We ran r²SCAN on cubic Si2Ni (Fm-3m) and found that its theoretical electronic band gap is 0.00 eV. When tetragonal Fe2Pt3Ni3 (P4mm) is calculated with EAM (force field) (remark: without LO-TO splitting), the highest optical phonon frequency at Γ is 285 cm-1. We ran revPBE on trigonal TaC (P3m1) and found that its near-Fermi-level density of states (DOS, window half-width ≈ 0.2 eV) is 0.450 states/eV per atom. We ran DFT-LDA on hexagonal ZnTe (P6422) and found that its lowest zone-centre optic mode frequency (negative when imaginary) is 47.33 cm-1.